DFT-PBEsol gives ordered Hg0.75Zn0.25Te (Pc, no. 7) a formation energy of -0.20 eV per atom.